DFT results

monoclinic Ca<sub>6</sub>SeTe<sub>5</sub>(010) slab (C2/m), 6.6 Å film; HSE06; calculated smallest direct gap 1.713 eV
SbP5 (P21/m), (001) surface, 5.4 Å film; r2SCAN; calculated smallest direct gap 0.762 eV